{"compound": "ilmenite zinc metastannate", "method": "r2SCAN+rVV10", "electron density-of-states effective mass [m_0]": 0.23, "density of states effective mass of holes m_dh [m_0]": 12.18, "minimum energy separation to the next conduction band for states near the CBM [eV]": 3.95, "m*_e along the lightest axis [m_0]": 0.23, "heaviest principal electron mass [m_0]": 0.24, "splitting between the spin-up and spin-down conduction band minima [eV]": 0.00}